DFT results

Q: What does r²SCAN+rVV10//rev-vdW-DF2 give for the dissociation of adsorbed SiH3SiHSiH3 to adsorbed SiH3SiH and SiH3 on Sc/Si-terminated ScSi(010) (c < a < b setting) (remark: not checked against measurements)?
A: The ΔEr (each adsorbed species calculated separately) is -0.61 eV.

Task: estimate the RPBE//rev-vdW-DF2 result for the bond-breaking step HCOOH* → HCO* + OH* on Ir(211) with a pre-adsorbed (EtCp) layer of 1.6 nm⁻² (A = 1.82 nm²) (remark: not checked against measurements).
Answer: ΔEr (each adsorbed species calculated separately) -0.77 eV

Q: What does rev-vdW-DF2 give for the reaction Rh(cod)(Cp)* + O* → Rh(cyclo[CCHCHCHCH])(cod)* + OH* on Rh(100) (cod: 1,5-cyclooctadiene) (remark: this method puts whole depositions too far uphill; an adsorbate's ring lies on the surface, and has nearly left its metal)?
A: The ΔEr (each adsorbed species calculated separately) is -2.29 eV.

Q: What does r²SCAN+rVV10//rev-vdW-DF2 give for the reaction CHCHN* → HCN* + CH* on Ni/Si-terminated NiSi(010) (axes b < a < c) (remark: not checked against measurements)?
A: The ΔEr (each adsorbed species calculated separately) is 0.13 eV.

Task: estimate the PBE0-D3(BJ) on r²SCAN+rVV10 geometries result for the reaction P-O + HCl → P-Cl + H-O of one molecule with one P-O bond in BPSG dielectric containing three boron and two phosphorus atoms per 14 silicon atoms (represented by Si28B6P4O75) (for one 1.56 Å bond taken as typical, with O (linking 1 P and 1 Si at 147°) displaced from the attacked P (4-fold coordinated by O)) (remark: the same calculation in r2SCAN+rVV10 missed its lab check on reaction energies; the glass is a bond-switching model).
Answer: ΔrE relative to the infinitely separated molecule and glass, negative if exoergic 0.45 eV

Q: What does RPBE//rev-vdW-DF2 give for the reaction H2* → 2 H* on Ni-terminated δ-Ni2Si(100) (axes b < a < c) precovered with 13.4 Si per nm² (A = 1.05 nm²) (remark: not checked against measurements; the surface itself rearranges)?
A: The ΔEr (each adsorbed species calculated separately) is -1.29 eV.

Q: What does optB88-vdW//rev-vdW-DF2 give for the reaction Al(hfac)Cl* → Al(hfac)* + Cl* on Al/Cu-terminated θ-CuAl2(101) (hfac: hexafluoroacetylacetonate) (remark: this method puts whole depositions too far uphill)?
A: The ΔEr (each adsorbed species calculated separately) is 0.50 eV.

Task: estimate the r²SCAN+rVV10//rev-vdW-DF2 result for the reaction Hf(NH)F3* → Hf(HF)NF2* on Hf/N-terminated HfN(100) (remark: this method puts whole depositions too far uphill).
Answer: ΔEr (each adsorbed species calculated separately) 3.18 eV

Q: What does rev-vdW-DF2 give for the reaction SiH3CH3* → CH3* + SiH3* on Si-terminated Mo3Si(110) precovered with 3.0 CO per nm² (1.35 nm² cell) (remark: not checked against measurements)?
A: The ΔEr (each adsorbed species calculated separately) is 0.09 eV.

Q: What does r²SCAN on r²SCAN+rVV10 geometries give for the reaction Zn-O + HF → Zn-F + H-O of one molecule with one Zn-O bond in amorphous-phase ZnSnO3 (avg. over 3 typical bond sites) (remark: the same calculation in r2SCAN+rVV10 missed its lab check on reaction energies; a learned potential made the glass; the search is unsure in glasses with a metal; many such bonds gave no path; at some sites the attacked bond doesn't fully break; at some sites it includes a lasting rearrangement of the glass)?
A: The ΔrE relative to the infinitely separated molecule and glass, negative if exoergic is 0.06 eV.

Q: What does r²SCAN+rVV10//rev-vdW-DF2 give for the reaction Al(CH3CH(CH2)CH3)2(iPr-amd)* → Al(CH3CH(CH2)CH3)2* + iPr-amd* on Al-terminated Ni2Al3(10-11) (iPr-amd: N,N'-diisopropylacetamidinate) (remark: this method puts whole depositions too far uphill)?
A: The ΔEr (each adsorbed species calculated separately) is -0.79 eV.

Task: estimate the rev-vdW-DF2 on r²SCAN+rVV10 geometries result for the reaction Mg-O + HCl → Mg-Cl + H-O of one molecule with one Mg-O bond in amorphous-phase MgSiO3 (at one typical 2.35 Å bond of the attacked MgO6 unit, leaving-group O attached to 1 Si and 3 Mg, its other bonds at 79°, 113° and 126° to this one) (remark: the same calculation in r2SCAN+rVV10 missed its lab check on reaction energies; a learned potential made the glass; other bonds change too; the search is unsure in glasses with a metal; the molecule splits at another bond first).
Answer: ΔrE relative to the infinitely separated molecule and glass, negative if exoergic 1.08 eV

Q: What does r²SCAN+rVV10//rev-vdW-DF2 give for the reaction Mo(HN(CH3)2)(N(CH3)2)3(NH2)* → Mo(N(CH3)2)3(NH2)* + HN(CH3)2* on Mo/N-terminated β-Mo2N(001) (remark: this method puts whole depositions too far uphill; may include the slab's own magnetism)?
A: The ΔEr (each adsorbed species calculated separately) is -0.73 eV.

Q: What does HSE06-D3(BJ)//r²SCAN+rVV10 with a ωB97M-V cluster correction give for the etch step (*Ge)3Ge• + BCl3(g) → (*Ge)3GeCl + BCl2(g) (the dangling bond taking Cl from BCl3) on (111)-oriented germanium in which every top surface atom carries one H atom (in-plane cell area of 1.25 nm²) (remark: not checked against measurements)?
A: The ΔE (separated reactants → separated products) is 1.37 eV, the energy change on forming the adsorbed products from the separated reactants is 1.10 eV and the E_des of the gaseous product is 0.27 eV.

Q: What does r²SCAN on r²SCAN+rVV10 geometries give for the reaction As-As + HF → As-F + H-As of one molecule with one As-As bond in amorphous-phase As2Se3 (at a single 2.55 Å bond chosen to give a low transition state, with the attacked As bonded to 2 Se and 1 As and the departing As bonded to 2 Se and 1 As at 101° and 103° to the bond) (remark: the same calculation in r2SCAN+rVV10 missed its lab check on reaction energies; a learned potential made the glass)?
A: The ΔrE relative to the infinitely separated molecule and glass, negative if exoergic is 0.21 eV.

Q: What does ωB97M-V//r²SCAN+rVV10 give for the ligand transfer F* + SnCl4 → Cl* + SnFCl3, which hands Cl to a top Al atom (originally bonded to 3 O and 3 F) on α-Al2O3(0001) slab with a fluorinated surface holding 15.3 F per nm² (cell area 1.37 nm²) (remark: not checked against measurements; a surface atom is also pulled from its site)?
A: The energy of the adsorbed product state with respect to the separated reactants is 2.09 eV.